According to HSE06+TS, 3R-niobium disulfide [R3m, no. 160] (scheme: MBD-FI, parts: layers) has an exfoliation energy per unit area (HSE06+TS-vdW) of 37.3 meV/Å².